Calculated properties

At the HSE06@PBE level, WGePbO$_{6}$ (P2, no. 3) shows a calculated minimum direct energy gap of 5.205 eV.
At the PBEsol level, Sc$_{2}$GaN$_{3}$ (P$\bar{3}$m1, no. 164) shows a calculated minimum direct energy gap of 0.939 eV.
According to HSE06@PBE, a freestanding sheet of BiSbTe$_{3}$ has a calculated minimum direct energy gap of 1.337 eV.
According to HSE06, LuInN$_{2}$ (P4/mmm, no. 123) has a calculated minimum direct energy gap of 0.761 eV.